{"formula": "FePd6Au", "sg": "#123", "case": "point defect Pt_Au, substitution level 1/4", "xc": "PBE", "near-Fermi-level density of states (DOS, window half-width ≈ 0.4 eV) [states/eV per atom]": 1.001, "DOS spin polarization near E_F [%]": -28.53, "net μ_spin per cell [μB]": 19.92, "maximum local spin moment [μB]": 3.304}
{"formula": "Si9C", "sg": "#160", "case": "neutral point defect V_Si (site 6 of 9), supercell size: 40 atoms", "xc": "GFN1-xTB (tight binding)", "near-Fermi-level density of states (DOS, window half-width ≈ 0.4 eV) [states/eV per atom]": 0.215}
{"formula": "LiMg2Pt", "sg": "#166", "case": "point defect In_Li, 1-in-8 doping, with +2% equibiaxial strain parallel to (111)", "xc": "PBE", "near-Fermi-level density of states (DOS, window half-width ≈ 0.4 eV) [states/eV per atom]": 0.353}
{"formula": "Pd2Si", "sg": "P-62m", "case": "Ge substituting for Si (site 1 of 2), 16.7% Ge", "xc": "PBE", "near-Fermi-level density of states (DOS, window half-width ≈ 0.4 eV) [states/eV per atom]": 0.236}
{"formula": "Be4CuCd", "sg": "#216", "case": "neutral point defect Cu_Be, supercell size: 24 atoms", "xc": "WC", "near-Fermi-level density of states (DOS, window half-width ≈ 0.4 eV) [states/eV per atom]": 0.133}
{"formula": "RuCoNiPdSi8", "sg": "R3m", "xc": "r2SCAN", "near-Fermi-level density of states (DOS, window half-width ≈ 0.4 eV) [states/eV per atom]": 0.260}
{"formula": "MoWN2", "sg": "#156", "case": "point defect In_W (site 1 of 2), substitution level 1/8", "xc": "PBE", "near-Fermi-level density of states (DOS, window half-width ≈ 0.4 eV) [states/eV per atom]": 0.362}
{"formula": "NbMoAl6", "sg": "#123", "case": "point defect Sn_Al (next to 8 Al and 4 Mo), substitution level 1/24", "xc": "PBE", "near-Fermi-level density of states (DOS, window half-width ≈ 0.4 eV) [states/eV per atom]": 0.382}
{"formula": "Co2NiSn2S2", "sg": "#12", "xc": "PBEsol", "near-Fermi-level density of states (DOS, window half-width ≈ 0.4 eV) [states/eV per atom]": 0.665, "DOS spin polarization near E_F [%]": 0.29, "maximum local spin moment [μB]": 0.081, "enthalpy of mixing ΔH_mix from the R-3m end members Ni3Sn2S2 and Co3Sn2S2 [meV per atom]": 16.25}
{"formula": "MoCrAl", "sg": "I4mm", "case": "neutral C interstitial, 27-atom cell", "xc": "RPBE", "remark": "doubtful", "near-Fermi-level density of states (DOS, window half-width ≈ 0.4 eV) [states/eV per atom]": 0.681}
{"formula": "Li3Ag3Sn2", "sg": "#25", "case": "neutral point defect Sn_i, 32-atom supercell, -1% in-plane biaxial strain, (001)-oriented in the ordered crystal's frame", "xc": "LDA", "near-Fermi-level density of states (DOS, window half-width ≈ 0.4 eV) [states/eV per atom]": 0.240}
{"formula": "TiMoS2Se2", "sg": "#156", "case": "neutral point defect Se_S (site 4 of 4), supercell size: 36 atoms", "xc": "PBE+D3(BJ)", "near-Fermi-level density of states (DOS, window half-width ≈ 0.4 eV) [states/eV per atom]": 0.287}